Calculated properties

When the reaction C=C + NH3 → C(NH2)-CH of one molecule with one C=C bond in hydrogenated amorphous carbon with 36 atomic percent hydrogen (simulated as C96H54) (at one 1.35 Å bond picked as typical, with the attacked C bonded to 3 C, and the double bond's other C to 1 H and 2 C at angles of 120° and 124° to the bond) is calculated with r2SCAN+rVV10 (remark: the glass is a bond-switching model), the zero-point vibrational energy correction for the pre-reactive complex with respect to the separated molecule and glass is 0.03 eV, the zero-point correction to E_TS, with the free gas and the empty glass as reference is 0.05 eV and the zero-point contribution to the energy of reaction (referenced to the isolated molecule and pristine glass) is 0.21 eV.
We ran r2SCAN+rVV10 on the reaction Si-C + H2S → Si-SH + H-C of one molecule with one Si-C bond in organosilicate glass (SiCOH) with CH2 as a quarter of its bridges (modelled as Si32C16O48H32) (at one 1.85 Å bond picked for a low transition state, with the attacked Si bonded to 2 O and 2 C, and the leaving C to 2 H and 2 Si at angles of 106°, 111° and 114° to the bond) (remark: the glass is a bond-switching model) and found that its zero-point vibrational energy correction for the pre-reactive complex with respect to the separated molecule and glass is 0.06 eV, its zero-point correction to E_TS, with the free gas and the empty glass as reference is 0.01 eV and its zero-point contribution to the energy of reaction (referenced to the isolated molecule and pristine glass) is 0.15 eV.